DFT results

According to MACE-MPA-0 (machine-learned potential), mercury replacing gallium in rhombohedral AlGaLa2O6 [R-3] (1 out of 4) has a substitution energy of 5.88 eV.

According to WC, silicon replacing arsenic (site 2 of 5) in trigonal Al2Ga4As5Sb [P3m1] (1 out of 15) (remark: doubtful: it includes the strain energy of another functional's geometry) has a substitution energy of 1.46 eV.

According to PBEsol, germanium replacing indium (site 1 of 5) in trigonal In5BN4P2 [P3m1] (1 out of 15) has a substitution energy of 0.51 eV.

At the MACE-MPA-0 (machine-learned potential) level, carbon replacing nitrogen (site 1 of 8) in monoclinic Ge2SiN4 [Pm] (1 out of 16) shows a substitution energy of 2.47 eV.

At the PBEsol level, mercury replacing gallium in rhombohedral IGZO [R3m] (1 out of 4) shows a substitution energy of 5.61 eV.

At the PBEsol level, selenium replacing sulfur (next to 5 Zr) in tetragonal Zr3HfSi4S4 [I4mm] (1 out of 8) shows a substitution energy of 0.62 eV.

At the PBE level, magnesium replacing cadmium in greenockite (cadmium sulfide) (1 out of 18) shows a substitution energy of -1.53 eV.

At the PBE+D4 level, Zn substituting for Mg in Li7Mg [P-6m2] (1 in 6) (remark: doubtful: it includes the strain energy of another functional's geometry) shows a substitution energy of 0.05 eV.

According to LDA, Ge substituting for Ga (site 1 of 3) in Ga3AlN4 [Pm] (1 in 12) (remark: doubtful: it includes the strain energy of another functional's geometry) has a substitution energy of 2.19 eV.

According to r²SCAN+D3(BJ), chlorine replacing oxygen (site 3 of 4) in monoclinic K6Si2O7 [P21/c] (1 out of 14) (remark: doubtful: it includes the strain energy of another functional's geometry) has a substitution energy of 4.07 eV.

According to r²SCAN+D3(BJ), zirconium replacing yttrium (site 3 of 3) in monoclinic GaAl2In2Y3N8 [Cm] (1 out of 6) has a substitution energy of -0.01 eV.

According to r²SCAN+D3(BJ)-ATM, gallium replacing silicon in orthorhombic MoTiSi [Ima2] (1 out of 8) (remark: doubtful: it includes the strain energy of another functional's geometry) has a substitution energy of 1.09 eV.

According to r²SCAN, zirconium replacing hafnium in L12 Ir3Hf (1 out of 8) has a substitution energy of 0.26 eV.

At the PBEsol level, nickel replacing iron in tetragonal FeLiP [P4/nmm] (1 out of 8) shows a substitution energy of -0.28 eV.

At the r²SCAN+D3(BJ) level, nitrogen replacing oxygen in tetragonal Os2CsO6 [I41/amd] (1 out of 24) shows a substitution energy of 2.21 eV.

At the PBE level, N substituting for C (next to 2 Hf and 4 Ta) in HfTa3C4 [R-3m] (under +3% of biaxial strain in the (111) plane, 1 in 16) shows a substitution energy of -1.04 eV.

According to SevenNet-0+D3(BJ) (machine-learned potential), fluorine replacing oxygen in antiperovskite PbSr3O [Pm-3m] (1 out of 7) has a substitution energy of 0.18 eV.

According to PBEsol, germanium replacing gallium in tetragonal AlGaAg2Se4 [I-4] (1 out of 4) has a substitution energy of 1.49 eV.

At the MACE-MPA-0 (machine-learned potential) level, strontium replacing potassium (14-fold site) in rhombohedral Au3K3Sb2 [R-3m] (1 out of 12) shows a substitution energy of -0.66 eV.

At the PBE+D3(BJ) level, antimony replacing sulfur (site 4 of 5) in triclinic ordered BaSe0.75S1.25 [P1] (1 out of 15) (remark: doubtful: it includes the strain energy of another functional's geometry) shows a substitution energy of 1.99 eV.

At the PBE level, bismuth replacing niobium in rhombohedral NbHfCN [R3m] (1 out of 7) (remark: doubtful: it includes the strain energy of another functional's geometry) shows a substitution energy of 6.45 eV.

At the PET-OMat-S (machine-learned potential) level, Al substituting for Si in Hf2CSi [Pmn21] (1 in 8) shows a substitution energy of 0.70 eV.

According to LDA, cadmium replacing aluminum (next to 4 P) in orthorhombic ordered AlP0.75As0.25 [Amm2] (-1.2% (001) epitaxial strain, dopant fraction 1/16) has a substitution energy of 1.88 eV.

At the PBE+D3 level, bromine replacing chlorine in cubic cesium chloride [Pm-3m] (1 out of 16) (remark: doubtful: it includes the strain energy of another functional's geometry) shows a substitution energy of 0.20 eV.